Q: What does harmonic transition-state theory on RPBE//rev-vdW-DF2 give for the dissociation of Mo(acac)3* into Mo(acac)2* and acac* on Mo(110) with 24.0 preadsorbed B atoms per nm² (1.75 nm² cell, acac: acetylacetonate) (remark: the search may have missed a lower arrangement of the layer; DFT didn't follow the whole path; may be too fast, as any rise to the separated fragments isn't counted)?
A: The log10 of the reactive sticking probability at 300 °C is -16.6.

Task: estimate the harmonic transition-state theory on rev-vdW-DF2 result for the surface reaction HCHO_ads → HCO_ads + H_ads on Ru(0001) with 5.9 × 10¹⁴ cm⁻² of preadsorbed C2H5 (supercell area of 1.02 nm²) (remark: this method missed its lab check on clean surfaces' barriers; any barrier to entering the layer is left out).
Answer: log₁₀ of the reaction probability per gas-surface collision at 300 °C, without blocking by the layer 0.0

Q: What does harmonic transition-state theory on RPBE//rev-vdW-DF2 give for the reaction Ir(acac)3* → Ir(acac)2* + acac* on Ir(111) precovered with 3.7 CO per nm² (1.61 nm² cell, acac: acetylacetonate) (remark: any barrier to entering the layer is left out; DFT didn't follow the whole path; may be too fast, as any rise to the separated fragments isn't counted)?
A: The log₁₀ of the reaction probability per gas-surface collision at 300 °C, without blocking by the layer is -47.6.